First-principles data

* orthorhombic V2Pd3(001) slab [Cmcm], 6.5 Å thin film: MEAM (force field) surface energy 1.98 J/m²
* orthorhombic LaIrIn2(010) slab [Cmcm], 15.3 Å thin film: DFT-r2SCAN work function 3.13 eV
* Cu6AlAg [Cmmm]: PET-OMAD-S (machine-learned potential) (remark: doubtful) energy of mixing from Cu3Al and Cu3Ag in the Immm structure 9.650 meV/atom
* monoclinic MoMn2Si [C2/m]: DFT-r2SCAN density of states within about 0.4 eV of the Fermi level 0.509 states/eV per atom, shear modulus (Hill average) 143.1 GPa, Young's modulus (Hill average) 366.3 GPa, Poisson's ratio (Hill average) 0.280, longitudinal speed of sound in a polycrystal 7.558 km/s, transverse speed of sound in a polycrystal 4.181 km/s
* orthorhombic Ca3SiS [Imma]: MACE-MPA-0+D3(BJ) (machine-learned potential) volume 27.1 Å³ per atom
* tetragonal IrCo2Ni2Al5(110) slab [P4mm], 4.1 Å thin film: DFT-HSE06 spin polarisation near the Fermi level -10.02 %, largest spin moment on one atom 1.825 μB
* tetragonal MgGa2SiN4(100) slab [I-42m], 9.1 Å thin film: DFT-PBEsol surface energy 3.29 J/m²
* triclinic Ba9In4N [P-1], neutral V_In center, 28-atom supercell: DFT-r2SCAN density of states within about 0.4 eV of the Fermi level 0.943 states/eV per atom
* tetragonal Y4Ir3Au [P4/mmm]: DFT-PBEsol formation energy -0.79 eV per atom
* Ta2Nb, slab model of the (10-10) surface, ~12 Å slab cut parallel to the {211} planes of the cubic parent structure: DFT-PBEsol work function 3.98 eV
* monoclinic Y4GaAu3 [Cm]: DFT-r2SCAN bulk modulus 82 GPa
* Hf2In5 [P4/mbm], (100) surface, 15.3 Å film: DFT-PBEsol surface energy 1.35 J/m²
* rhombohedral Zn4S3Te(11-20) slab [R3m], 3.9 Å thin film: HSE12s+SOC calculated band gap 3.75 eV
* orthorhombic Cu3SbSe4 [Pmn2_1]: AM05 density of states within about 0.4 eV of the Fermi level 0.378 states/eV per atom
* rhombohedral V2S3(10-11) slab [R-3c], 4.6 Å thin film: DFT-r2SCAN (remark: doubtful) surface energy 0.34 J/m²
* Sb2AsS2 [C2/m]: HISS+SOC calculated band gap 0.78 eV
* Pt5Ag6, (100) film, about 9 Å thick ({211} on the underlying cubic axes), with Ni for the outermost Pt: DFT-HSE06 calculated band gap 0.00 eV
* Hg2Mg3STe3Se [Pm]: DFT-HSE06 calculated band gap 0.25 eV
* tetragonal CsRu2As2 [I4/mmm]: BEEF-vdW density of states within about 0.4 eV of the Fermi level 0.797 states/eV per atom
* monoclinic Rb4Hg2O(110) slab [C2/m], 8.2 Å thin film: HISS calculated band gap 0.00 eV
* Hf4Co7Ge6 [Im-3m], V substituting for Co (6-fold site), 7.14% V: DFT-r2SCAN lattice constant a 7.804 Å, mean distance from the doped site to its 6 nearest neighbours 2.521 Å, change in volume per atom 0.946 %
* monoclinic Pd8Cu2In(100) slab [C2/m], 6.6 Å thin film: DFT-r2SCAN surface energy 1.75 J/m²
* tetragonal KNaLa2Sn4O12 [I4/mmm]: DFT-r2SCAN (remark: doubtful: the cell and its end members may not have kept one structure) energy of mixing from KLaSn2O6 and NaLaSn2O6 in the P4/mmm structure 0.375 meV/atom
* rhombohedral V3PO7(11-20) slab [R3m], 12.0 Å thin film: DFT-HSE06 magnetic moment 0.55 μB per atom